Computed values

We ran DFT (r2SCAN) on a substitutional carbon dopant complexed with a substitutional sulfur dopant in Si-I (charge 0, C3v symmetry, atom: the defect's C, with 3 Si as neighbours) and found that its on-site IFC along the stiffest principal axis (rest of the lattice fixed) is 23.1 eV/Å², its on-site force constant along the intermediate principal axis (all other atoms fixed) is 22.4 eV/Å² and its smallest eigenvalue of the on-site force-constant matrix with all other atoms held fixed is 5.02 eV/Å².
When C on O's site next to interstitial H in α-Al2O3 (R-3c) (charge +3, C1 symmetry, atom: the defect's H, with 1 C and 1 Al as neighbours) is calculated with DFT (r2SCAN), the on-site IFC along the stiffest principal axis (rest of the lattice fixed) is 38.2 eV/Å², the on-site force constant along the intermediate principal axis (all other atoms fixed) is 8.93 eV/Å², the smallest eigenvalue of the on-site force-constant matrix with all other atoms held fixed is 5.49 eV/Å² and the harmonic zero-point energy difference (H minus D) is 105 meV.
When a chlorine dopant on a carbon site complexed with a vanadium dopant on a silicon site in 4H-SiC (4H polytype, charge -1, Cs symmetry, atom: the defect's Cl, with 3 Si and 1 V as neighbours) is calculated with DFT (r2SCAN), the on-site IFC along the stiffest principal axis (rest of the lattice fixed) is 12.3 eV/Å², the on-site force constant along the intermediate principal axis (all other atoms fixed) is 11.6 eV/Å² and the smallest eigenvalue of the on-site force-constant matrix with all other atoms held fixed is 8.26 eV/Å².
We ran DFT (r2SCAN) on a nitrogen dopant on an oxygen site complexed with interstitial copper in quartz (SiO₂) (#154) (charge +2, C1 symmetry, atom: the defect's N, with 2 Si and 1 Cu as neighbours) and found that its on-site IFC along the stiffest principal axis (rest of the lattice fixed) is 42.1 eV/Å², its on-site force constant along the intermediate principal axis (all other atoms fixed) is 20.8 eV/Å² and its smallest eigenvalue of the on-site force-constant matrix with all other atoms held fixed is 9.08 eV/Å².
We ran DFT (r2SCAN) on Si on Hf's site next to Zr on Hf's site in monoclinic HfO2 (P21/c) (charge 0, C1 symmetry, atom: the defect's Si, with 4 O as neighbours) (remark: the structure may be metastable in r2SCAN) and found that its on-site IFC along the stiffest principal axis (rest of the lattice fixed) is 39.9 eV/Å², its on-site force constant along the intermediate principal axis (all other atoms fixed) is 37.0 eV/Å² and its smallest eigenvalue of the on-site force-constant matrix with all other atoms held fixed is 25.6 eV/Å².
When C on Si's site next to P on Si's site in beta-Si3N4 (P63/m) (charge -1, C1 symmetry, atom: the defect's C, with 3 N and 1 Si as neighbours) is calculated with DFT (r2SCAN), the on-site IFC along the stiffest principal axis (rest of the lattice fixed) is 31.1 eV/Å², the on-site force constant along the intermediate principal axis (all other atoms fixed) is 23.3 eV/Å² and the smallest eigenvalue of the on-site force-constant matrix with all other atoms held fixed is 20.6 eV/Å².